Calculated properties

orthorhombic Ca2Y2AgAuTe6 (space group Amm2) / DFT-r2SCAN / D_calc 6.194 g/cc / avg. NN distance r_NN 2.905 angstrom / a 11.43 angstrom / b-axis lattice constant 4.303 angstrom / cell parameter along the c axis 14.48 angstrom / average bond length from Ag to its 4 closest atoms 2.785 angstrom